DFT results

formula  symmetry  system  method  result
HoPt  Pnma  (211) slab  r²SCAN  WF 3.4 eV
LiTi2S4  C2/m  -  r2SCAN with the coupling to phonons  γ (r2SCAN, with SOC correction if any) 10.03 mJ/(mol K²)